Computed values

Crystal; Space group; Functional; Volumetric mass density [g/cc]; Density of states at the Fermi level [per eV per atom]
LaZnGa; P63mc; DFT (PBEsol); 6.82; 0.11